Calculated properties

formula  case  theory  remark  result
thermal ALD of RuSi on Ru/Si-terminated CsCl-type RuSi(110) from Ru(Me-amd)2(CO)2, then SiH2I2  doses: 10 Pa for 2 s then 100 Pa for 10 s, with 5 s purges, Me-amd: N,N'-dimethylacetamidinate  a mean-field microkinetic model on RPBE//rev-vdW-DF2 (worse than guessing on published processes)  this model missed its lab check; growth from the precursor alone may be false; the model has no sink for the precursor's carbon, so any that stays limits growth; some by-products' volatility is assumed; saturation is unsure, as dense layers rebuild the surface; no growth of RuSi; that may be false, as this functional puts deposition too far uphill  net Ru GPC at 400 °C 0.00 atoms/nm²; net Si GPC at 400 °C 0.00 atoms/nm²
thermal ALD of Ru on Ru(0001) from RuOF4, then SiH(CH3)3  doses: 10 Pa for 2 s then 100 Pa for 10 s, with 5 s purges  a mean-field microkinetic model on rev-vdW-DF2 (worse than guessing on published processes)  this model missed its lab check; some by-products' volatility is assumed; no growth of Ru, with solid C favoured; that may be false, as this functional puts deposition too far uphill; the outcome rests on a by-product's vapour pressure, which is very unsure  net Ru GPC at 100 °C 0.00 atoms/nm²